Computed values

Calculations on Y$_{2}$GaTe(11$\bar{2}$0) in No. 166 (film thickness 10.1 Å) with DFT (PBEsol) yield a mean nearest-neighbour distance of 2.884 Å, a film thickness measured between the outermost atomic centers of 8.597 Å and a shortest interatomic distance of 2.763 Å. With DFT (PBEsol), we obtain for anticotunnite Mg$_{2}$Si(001) (film thickness 4.0 Å) an electron work function of 3.12 eV. With r2SCAN meta-GGA, we obtain for tistarite (Ti$_{2}$O$_{3}$) an E$_{f}$ of -3.20 eV/atom. In experiments on it, the formation enthalpy is -1520.9 kJ/mol, or -3.1526 eV/atom (β, 298 K). Calculations on Pd$_{2}$Ni$_{3}$PtSi$_{4}$ in No. 38 with r2SCAN meta-GGA yield an electronic DOS in a window of about ±0.4 eV centered on the Fermi energy of 0.173 states/eV per atom, a G$_{VRH}$ of 57.39 GPa, a VRH Young's modulus of 157.2 GPa, a mixing enthalpy with respect to P4/mbm PdNi$_{2}$Si$_{2}$ and P4/mbm PdPt$_{2}$Si$_{2}$ of 21.23 meV per atom, a Poisson's ratio (Voigt–Reuss–Hill average) of 0.370 and a speed of sound (longitudinal, polycrystalline) of 5.491 km s⁻¹. With DFT (PBEsol), we obtain for SrCu$_{3}$O$_{4}$ in No. 223 an electronic DOS in a window of about ±0.4 eV centered on the Fermi energy of 0.418 states/eV per atom. Calculations on a neutral W monovacancy in WPd$_{5}$Cu$_{4}$ in No. 123 (calculated in a cell of 40 atoms) with r2SCAN meta-GGA yield an avg. 1NN radial relaxation around the defect (+ outward, − inward) of -0.060 Å and a maximum host-atom displacement of 0.109 Å. Calculations on a Ni-on-Pt substitution in Ta$_{4}$Pt in No. 87 (1/5 substitution) with DFT-LDA (remark: doubtful: it includes the strain energy of another functional's geometry) yield an energy of substitution of 1.49 eV. Calculations on La$_{2}$NiAgZn(001) in No. 11 (film thickness 13.8 Å) with SG4 (remark: doubtful: it includes the strain energy of another functional's geometry) yield a surface energy σ of 0.83 J/m2.